## zero-bias MIM junction of FE ZrO2(001) (Pca2_1) with W(110) on both sides, 8 cation planes thick, bcc W strained to fit the film, abrupt single-domain model, polarization counted from cubic fluorite, with 1/2 N added for each outermost cation at its top interface, polarized away from the top interface, at the interface that the polarization points toward
r2SCAN+rVV10 results
remark: not checked against measurements
areal number density of film O to electrode W contacts: 8.8 per nm²
minimum d(O–W) across the interface (film O, electrode W): 2.00 Å
mean contact distance between the film's oxygen and the electrode's tungsten atoms: 2.08 Å
areal number density of film Zr to electrode W contacts: 28.8 per nm²
minimum d(Zr–W) across the interface (film Zr, electrode W): 2.83 Å
mean contact distance between the film's zirconium and the electrode's tungsten atoms: 3.25 Å